Simulation summary

At the revTPSS level, Ir2MoZrSi2 (Pmc21, No. 26) shows a density of states within about 0.4 eV of the Fermi level of 0.485 states/eV per atom.